First-principles data

wurtzite GaN, pair made of a missing Ga atom and Mn at the Ga position, charge -3, spin 2, about Cs symmetry, nucleus: Ga with 4 N at 1.92 to 1.96 Å, 3.19 Å from the atom with the most spin, mean of 2 alike by HSE (remark: may be spin-contaminated) => quadrupole coupling eQVzz/h of ⁶⁹Ga -7.83 MHz, field-gradient asymmetry η 0.65, net spin on the atom (in its Voronoi cell) 0.009 electrons, net s spin on the atom (in its PAW sphere) 0.002 electrons, net p spin on the atom (in its PAW sphere) 0.003 electrons, net d spin on the atom (in its PAW sphere) 0.003 electrons
monoclinic Ga2O3, pair made of Ca at the Ga position and C at the O position, charge 0, spin 1/2, on the O site with 3 Ga at a mean 1.91 Å and the Ga site with 6 O at a mean 2.00 Å, about C1 symmetry, nucleus: Ga with 5 O at 1.99 to 2.08 Å and 1 C at 2.06 Å, 2.06 Å from the atom with the most spin by DD-PBE0 on HSE06 geometries => quadrupole coupling eQVzz/h of ⁶⁹Ga -27.8 MHz, net spin on the atom (in its Voronoi cell) 0.006 electrons
InGaZnO4 (P2/m), Li on Zn's site next to interstitial F, Ga and Zn ordered in rows, charge -1, spin 1/2, about C1 symmetry, nucleus: Ga with 4 O at 1.82 to 1.87 Å, 1.82 Å from the atom with the most spin by PBEsol on HSE06 geometries => quadrupole coupling eQVzz/h of ⁶⁹Ga -14.1 MHz, net spin on the atom (in its Voronoi cell) -0.005 electrons